NbN (space group P-6m2), Cl trapped at a vacancy of N / PBEsol on rescaled r2SCAN geometries (remark: not checked against measurements; the small cell strains the interstitial, raising its energy) / log10 of the vacancies per host atom needed to trap half of the Cl (100 °C): -109.8 / log10 of the vacancies per host atom needed to trap half of the Cl (400 °C): -60.6 / log10 of the vacancies per host atom needed to trap half of the Cl (800 °C): -37.8
hexagonal TaB2 (space group P6/mmm, no. 191), Cl trapped at a vacancy of Ta / r2SCAN+rVV10 on rescaled r2SCAN geometries (remark: not checked against measurements; the real crystal is probably full of vacancies, unlike this ideal one; the small cell strains the interstitial, raising its energy) / log10 of the vacancies per host atom needed to trap half of the Cl (100 °C): -62.0 / log10 of the vacancies per host atom needed to trap half of the Cl (400 °C): -34.9 / log10 of the vacancies per host atom needed to trap half of the Cl (800 °C): -22.4
orthorhombic MoN (space group Pnma, no. 62), Cl trapped at a vacancy of N / PBEsol on rescaled r2SCAN geometries (remark: not checked against measurements; the small cell strains the interstitial, raising its energy) / log10 of the vacancies per host atom needed to trap half of the Cl (100 °C): -54.3 / log10 of the vacancies per host atom needed to trap half of the Cl (400 °C): -30.1 / log10 of the vacancies per host atom needed to trap half of the Cl (800 °C): -18.8
W2C (space group P-31m), Cl trapped at a vacancy of W / r2SCAN (remark: not checked against measurements) / log10 of the vacancies per host atom needed to trap half of the Cl (100 °C): -52.0 / log10 of the vacancies per host atom needed to trap half of the Cl (400 °C): -29.1 / log10 of the vacancies per host atom needed to trap half of the Cl (800 °C): -18.5